r²SCAN+rVV10 run on Ga1 Na1 Se1 Te1 in I2_12_12_1, #24 finished: magnetization M = 0.0 Bohr magnetons per atom
r²SCAN+U run on Fe1 O4 Sb1 in Cmmm, #65 finished: magnetization M = 0.0 Bohr magnetons per atom
r²SCAN+rVV10 run on Ag1 Sn2 Th1 in I4/mmm, #139 finished: magnetization M = 0.0 Bohr magnetons per atom
rev-vdW-DF2 run on Ge2As2Se5 in P-3m1 finished: magnetization M = 0.0 Bohr magnetons per atom
r²SCAN+rVV10 run on Sc3Pt2 in I4/mmm finished: magnetization M = 0.3 Bohr magnetons per atom
r2SCAN run on Ga9 Rh2 Sc3 in Immm, #71 finished: magnetization M = 0.0 Bohr magnetons per atom
r2SCAN run on Ga6 S7 in P2_1/m, #11 finished: magnetization M = 0.0 Bohr magnetons per atom
r2SCAN run on Cu2 Ge1 S3 Te1 Zn1 in Cm, #8 finished: magnetization M = 0.0 Bohr magnetons per atom
HSE06+D3 run on Cd1 I6 Pb2 in P-31m, #162 finished: magnetization M = 0.0 Bohr magnetons per atom
r2SCAN run on Cu3Ga3SiSe8 in P-4 finished: magnetization M = 0.0 Bohr magnetons per atom
r²SCAN+U run on Al1 Fe1 O6 Sr2 in P4/mmm, #123 finished: magnetization M = 0.4 Bohr magnetons per atom
r2SCAN run on Lu1 Sn1 Zn1 in P6_3mc, #186 finished: magnetization M = 0.0 Bohr magnetons per atom